DFT results

At the DD-PBE0 level, F_O in a-Ga2O3 (mean over sites) (remark: a learned potential made the glass; not checked against measurements) shows a (+/−) defect level below the bottom of the conduction band of 0.55 eV.
According to HSE06, an O vacancy with added F near the interface of amorphous Al2O3 on amorphous InGaZnO4 (0.6 Å into the amorphous Al2O3 from interface 1) (remark: one site in one model) has a total spin magnetisation in charge state +1 of 0.00 μ_B, a shortest bond length of the F atom, to Al, charge state +1 of 1.89 angstrom and an IAO partial charge on F (charge state +1) of -0.50 e.
According to ωB97M-V/SMD//B3LYP-D4, the first intermediate in the aqueous cleavage of the Si-O bond of SiF3-OSi(OH)3 (a cluster model of SiO2) by water (3 further explicit waters, in pure water, associative path; at this point: adduct) has a Wiberg bond order (WBO) of the silicon–oxygen bond to the leaving group of 0.70, an IAO partial charge of the central Si of 2.05 e and an IAO charge on the leaving O of -1.03 e.
At the rev-vdW-DF2 level, Ge substituting for one Si atom at a depth of 0.5 Å in Si-terminated tetragonal MoSi2(112) shows a signed vertical distance of Ge above the clean slab's top atoms of -0.29 angstrom, an off-center displacement of Ge of 0.19 angstrom, a r(Ge–nearest Si) of 2.59 angstrom, a r(Ge–nearest Mo) of 2.68 angstrom, a Ge Bader charge of -0.20 e and a largest host-lattice atomic displacement u_max of 0.28 angstrom.
According to RPBE//r²SCAN+rVV10, the reaction S(surface) + HF(g) + 1/2 H2(g) → F(surface) + H2S(g) on MoS2 monolayer with F on 8.6 S sites per nm² (1.40 nm² cell) (remark: not checked against measurements; a rebuilt layer, which a real surface needn't reach) has an average reaction energy from zero to this coverage of 1.35 eV and an average reaction energy from 5.7 per nm² to this coverage of 1.03 eV.
According to r²SCAN on r²SCAN+rVV10 geometries, an N atom (in CHNO; bonded to H and C, and to Si of the surface) of reacted HNCO (turned into CH2NO2 (with OH from the slab, on Si)) on (101)-oriented α-cristobalite SiO2 with a single-silanol surface concentration of 4.9 × 10¹⁴ cm⁻² (coverage 0.61 per nm²) (remark: other products may be lower) has a ground-state Bader charge of N of -1.59 e, a QTAIM charge of N in the presence of the core hole, including the hole's charge of -1.37 e and a Bader electron gain ΔN of the adsorbate in response to core ionization (overestimates the transferred charge) of 0.29.
At the ωB97X-D3(BJ) level, gaseous WH2Cl4⁻ (doublet, anion of: tetrachlorodihydridotungsten) shows a W Hirshfeld charge of 0.30 e, a Hirshfeld charge on each H atom of -0.08 e, a Hirshfeld charge on each Cl atom of -0.29 e, a net Hirshfeld spin population at the W site of 0.81, an unpaired spin population on each hydrogen from Hirshfeld analysis of 0.01 and a lowest integrated spin density on a single Cl atom (Hirshfeld partitioning) of 0.00.
According to HSE06 + transition-state theory with r²SCAN prefactors, an O vacancy in amorphous In-Ga oxide (In:Ga = 1:2) (180-atom sample no. 5) (remark: a learned potential made the glass; not checked against measurements) has a log D (base 10, D in cm²/s) at 100 °C with E_F pinned at the CBM and trapping in the 0 charge state of -16.5, a log D (base 10, D in cm²/s) at 200 °C with E_F pinned at the CBM and trapping in the 0 charge state of -13.4, a log D (base 10, D in cm²/s) at 300 °C with E_F pinned at the CBM and trapping in the 0 charge state of -11.4 and a log D (base 10, D in cm²/s) at 400 °C with E_F pinned at the CBM and trapping in the 0 charge state of -10.0.
At the LAK level, interstitial O in a stack of monoclinic HfO2(010) between Mo(110) electrodes (1.4 Å from the electrode's outer plane at interface 2, 9.4×10¹³ per cm²) (remark: one site in one model) shows a number of electrons transferred from the defect to the electrode (Bader) of -0.90 and a net Bader charge of the O atom of -1.36 e.
According to r²SCAN+rVV10, P21/c Hf0.5Zr0.5O2 with 3.12% of the cations replaced by Ca, charge-balanced by O vacancies at 1.56% site concentration (clamped to the polar phase's (111) plane at 0% biaxial strain, in its own lowest orientation, one quasi-random Zr16Hf15CaO63 cell) (remark: the monoclinic phase is strongly distorted) has a crystal volume per cation-sublattice site of 35.29 Å^3 and a (σ_xx + σ_yy)/2 with z along the plane normal, tensile positive of 2.8 GPa.
According to r²SCAN, an In atom (with a share of the trapped electrons; neighbours O at 2.01, 2.19 and 2.31 Å; nearest metal In at 2.72 Å; 2.7 Å from the defect) at interstitial H (charge -1; as a hydroxyl; nearest metals Zn at 2.6 Å, Zn at 2.6 Å, In at 2.7 Å, Ga at 2.8 Å and Ga at 3.1 Å) in low-density a-InGaZnO4 (ρ = 4.75 g/cm³) (remark: a learned potential made the glass; metals trap two of the electrons, and in HSE06 such forms are almost never as stable as charge +1) has a change in atomic-sphere s occupancy Δn_s (same atom, with the defect minus without) of 0.15.
At the r²SCAN molecular dynamics level, the recoil ejection of F from the surface of dimerized Si(100) (2×1) with a single F chemisorbed on every dimer atom (kick along the outward normal to the F atom, which has 1 F-Si bond to the surface and is outermost, 1.18 nm² cell at 0 K, one trajectory after a recoil of 6.914 eV) shows an out-of-plane kinetic energy of the fluorine atom at 6.73 fs of 5.22 eV, an out-of-plane kinetic energy of the fluorine atom at 14.89 fs of 3.24 eV, an out-of-plane kinetic energy of the fluorine atom at 25.39 fs of 1.85 eV, an out-of-plane kinetic energy of the fluorine atom at 36.52 fs of 1.19 eV, an out-of-plane kinetic energy of the fluorine atom at 52.98 fs of 0.78 eV and an out-of-plane kinetic energy of the fluorine atom at 72.05 fs of 0.63 eV.
According to rev-vdW-DF2, solid Hf(C5H5)2(OMe)Cl (molecular crystal, space group Pbca, 8 formula units per primitive cell, hypothetical packing copied from the Ti analogue) has a D_calc of 2.303 g/cm³, a min(a, b, c) of 11.504 angstrom, a second-longest unit-cell edge of 12.519 angstrom and a longest lattice parameter of 15.028 angstrom.
According to optB86b-vdW, a parallel bilayer of WSi2N4 on MoSi2N4 in AbBcBbA CaAbAaC stacking (sites lettered from the bottom, anions in capitals, strained to a common lattice) (remark: not checked against measurements; sensitive to the choice of valence shells) has an energy relative to AbBcBbA BcCaCcB stacking of -0.05 meV per unit cell and an interlayer gap Δz between the interfacial atomic planes of 2.988 angstrom.
At the r²SCAN level, Cu at the coincidence boundary between Ru (0001) and hexagonal wurtzite AlN (000-1) terminated by N (substituting for Ru 1.0 Å from the interface plane, one solute atom per 0.76 nm², matched at 4:3 surface cells, rotated by 30°, AlN strained by 0.5% and 0.5%) (remark: not checked against measurements; an idealized interface, with no sites tried inside the AlN) shows an impurity segregation energy with respect to the substitutional position in bulk Ru (negative = attractive) of -0.57 eV.
According to HISS, Rh_{i} in β-Si3N4 (net spin 1 μB at charge +2 and 2 μB at charge +1) (remark: this method missed its lab check) has a (2+/+) defect level above the top of the valence band of 0.84 eV and a (2+/+) defect level below the bottom of the conduction band of 5.79 eV.
At the rev-vdW-DF2 level, the reaction CH3CHO* → CH3CO* + H* on Ru(0001) (remark: not checked against measurements) shows a ΔE of reaction with adsorbates at infinite separation of -0.56 eV.
According to LAK on r²SCAN geometries, an In atom (bonded to 5 O; 3.58 Å from the defect) at interstitial H (charge +1; as a hydroxyl; nearest metals Zn at 2.4 Å, Zn at 2.5 Å, Zn at 2.6 Å, In at 2.8 Å and In at 3.6 Å) in amorphous In-Ga-Zn-O (In:Ga:Zn = 4:2:3) (remark: such values missed their lab check, which had only other elements; a learned potential made the glass; includes a lasting rearrangement of the glass; the sign means little, as η is near 1) has an indium-115 quadrupolar coupling C_Q of 140 MHz.
According to r²SCAN molecular dynamics, one impact of a neutral 15 eV Ar atom on bare monoclinic HfO2(-111) (incident along the normal, aimed at a point 0.1 Å from the highest atom, which is O, on a line that passes 0.10 Å from O at the top and 1.82 Å from Hf 0.9 Å below the top, slab at 0 K, depths below the host's highest atom, negative above it) (remark: one trajectory, not a mean) has a depth of the projectile at t = 1.3 fs of -3.34 angstrom, a depth of the projectile at t = 8.9 fs of -2.69 angstrom, a depth of the projectile at t = 16.7 fs of -2.04 angstrom, a depth of the projectile at t = 25.8 fs of -1.42 angstrom, a depth of the projectile at t = 28.1 fs of -1.31 angstrom and a depth of the projectile at t = 66.8 fs of -1.18 angstrom.
At the B2GP-PLYP-D3(BJ)//ωB97X-D3(BJ) level, the ionizing electron–molecule collision e + B(CF3) → CF3 + B⁺ + 2e in the gas phase (remark: not checked against measurements) shows a thermodynamic threshold energy at 0 K of 11.68 eV.
According to r²SCAN+rVV10, Ru_{i} in Te-I (remark: this charge state isn't settled) has a closest ruthenium–tellurium distance, charge state 0 of 2.53 angstrom.
At the PBEsol level, InPdLu in P-62m (remark: not checked against measurements) shows a squared Drude plasma frequency (ħω_p)² along a of 10.0 eV² and a squared Drude plasma frequency (ħω_p)² along c of 28.1 eV².
According to r²SCAN+rVV10//rev-vdW-DF2, the dissociation of adsorbed ZnCl2 into adsorbed ZnCl and Cl on Co(0001) (remark: this method puts whole depositions too far uphill) has a ΔE of reaction with adsorbates at infinite separation of -0.77 eV.
According to scalar-relativistic MP2, the Sc + Mo system (two neutral atoms in free space) (lowest electronic state found, classical scattering by the repulsive part of the potential, by centre-of-mass energy) (remark: not checked against measurements; less sure, as one determinant describes the pair poorly; far from CCSD(T), as second order isn't enough) has a transport cross section at 100 eV of 3.77 Å², a transport cross section at 300 eV of 2.40 Å² and a transport cross section at 1000 eV of 1.32 Å².